Simulation summary

Calculations on an added Sb atom (bonded to 3 N at 2.11 to 2.43 Å and 1 Si at 2.62 Å; 6.5 Å into the amorphous Si3N4 from the interface) at a Si dangling bond (backed by three N) with Sb in place of the Si (charge -2; 6.5 Å into the amorphous Si3N4 from the interface) in a stack of SiO2 on Si3N4 with r²SCAN ΔSCF on HSE06 geometries (remark: atoms' shifts narrowly missed their lab check; one small model of the interface; the defect has rebonded away from its first site) yield an offset of the Sb 3d binding energy, referenced to the amorphous Si3N4 VBM, from the vacuum-referenced value for SbH3 vapor of -8.94 eV.